{"compound": "perovskite-type SrTiO3 in which hafnium replaces 7 of the titanium atoms in 8 formula units", "system": "stress-free crystal modeled by one SQS with P-1 symmetry, pseudocubic lattice constants a ≤ b ≤ c", "method": "r2SCAN+rVV10", "remark": "this method missed its lab check; omits the quantum motion that keeps real SrTiO3 non-polar", "soft-mode fraction of the ionic dielectric constant along a": 0.17}